Within r2SCAN with the coupling to phonons, ScMoB4 (scandium molybdenum boride) (Immm) is found to have a linear specific heat coefficient at the r2SCAN level of 6.82 mJ/(mol K²).

Within rev-vdW-DF2, IBr2Cl (P2_1/m) is found to have a formation energy per atom of -0.12 eV/atom.